Computed values

Calculations on Fe$_{2}$Si (diiron silicide) in P$\bar{3}$m1 with r2SCAN yield an average atomic basin volume of iron from Bader analysis of 10.4 Å3 and an average atomic basin volume of silicon from Bader analysis of 10.8 Å3.
Calculations on Na3AmI6 in C2 with r2SCAN+rVV10 yield an average atomic basin volume of sodium from Bader analysis of 10.0 Å3, an average atomic basin volume of americium from Bader analysis of 22.3 Å3 and an average atomic basin volume of iodine from Bader analysis of 53.9 Å3.
Calculations on AgPdZr$_{4}$ in Cmmm with r2SCAN yield an average atomic basin volume of zirconium from Bader analysis of 18.5 Å3, an average atomic basin volume of palladium from Bader analysis of 24.2 Å3 and an average atomic basin volume of silver from Bader analysis of 22.9 Å3.
Calculations on 9R-barium manganite with r2SCAN+U yield an average atomic basin volume of barium from Bader analysis of 21.6 Å3, an average atomic basin volume of manganese from Bader analysis of 6.6 Å3 and an average atomic basin volume of oxygen from Bader analysis of 12.2 Å3.